We ran DFT (r2SCAN) on vacancy-mediated migration of antimony in nickel disilicide [Fm3̄m, no. 225] (on the Si sublattice, in a pair with one Si vacancy) (remark: not checked against measurements; an upper bound; activation energies built on it missed their lab check) and found that its migration barrier in all three dimensions is 1.58 eV and its E_saddle,max (solute hops) − E_min (solute–vacancy pair) is 1.16 eV.

We ran optB86b-vdW on r2SCAN geometries on vacancy-mediated migration of antimony in rhodium aluminide [Pm3̄m, no. 221] (starting from Sb_Rh + V_Rh, lowest-energy pair with Sb moved to the Al site) (remark: not checked against measurements; an upper bound; activation energies built on it missed their lab check) and found that its migration barrier in all three dimensions is 3.06 eV and its E_saddle,max (solute hops) − E_min (solute–vacancy pair) is 0.59 eV.

We ran PBEsol on r2SCAN geometries on vacancy-mediated migration of magnesium in titanium disilicide [Cmcm, no. 63] (on the Si site, paired with a V_Si, axes a < c < b) (remark: not checked against measurements; activation energies built on it missed their lab check) and found that its diffusion barrier along [100] is 0.65 eV, its upper bound on the migration barrier within the (010) plane is 0.69 eV, its E_m (3D), upper bound is 2.04 eV and its E_saddle,max (solute hops) − E_min (solute–vacancy pair) is 0.05 eV.

We ran optB86b-vdW on r2SCAN geometries on Pt migration by the interstitial mechanism in ZrSi2 [Cmcm] (axes c < a < b) (remark: not checked against measurements) and found that its migration barrier within the (010) plane is 2.51 eV, its E_m (3D), upper bound is 5.02 eV and its solution energy at the highest saddle point, relative to bulk Pt is 2.15 eV.